Relaxed structures from a DFT study of a free-standing 1.14 nm thick (110) film of TiSi2 (Cmcm); 20 atomic layers, both faces Si-terminated and cut 0.40 Å above the next Si layer

They can include metastable forms, forms that only their symmetry keeps from distorting, and reference structures, such as a clean host or a free molecule. Many lattices were held, and may come from another functional.

A film (14 Si and 6 Ti atoms), relaxed in PBEsol:
20
Lattice="3.5661 0 0 0 6.9892 0 0 0 25.6" pbc="T T F"
Si 2.675 5.247 7.499
Si 0.892 3.725 7.805
Si 2.675 1.563 8.531
Ti 0.892 6.528 9.034
Ti 2.675 3.895 9.826
Si 0.892 1.953 10.201
Si 2.675 6.51 10.85
Si 0.892 4.953 11.295
Si 2.675 2.37 11.957
Ti 0.892 0.447 12.474
Ti 2.675 4.761 13.126
Si 0.892 2.839 13.643
Si 2.675 0.255 14.305
Si 0.892 5.687 14.75
Si 2.675 3.255 15.399
Ti 0.892 1.313 15.774
Ti 2.675 5.669 16.566
Si 0.892 3.646 17.069
Si 2.675 1.483 17.795
Si 0.892 6.95 18.101

A film (14 Si and 6 Ti atoms), relaxed in r2SCAN:
20
Lattice="3.5661 0 0 0 6.9892 0 0 0 25.6" pbc="T T F"
Si 2.675 5.231 7.436
Si 0.892 3.753 7.752
Si 2.675 1.565 8.53
Ti 0.892 6.526 9
Ti 2.675 3.891 9.8
Si 0.892 1.949 10.186
Si 2.675 6.49 10.838
Si 0.892 4.963 11.28
Si 2.675 2.373 11.953
Ti 0.892 0.449 12.47
Ti 2.675 4.759 13.13
Si 0.892 2.835 13.647
Si 2.675 0.245 14.32
Si 0.892 5.707 14.762
Si 2.675 3.26 15.414
Ti 0.892 1.317 15.8
Ti 2.675 5.672 16.6
Si 0.892 3.643 17.07
Si 2.675 1.455 17.848
Si 0.892 6.967 18.164
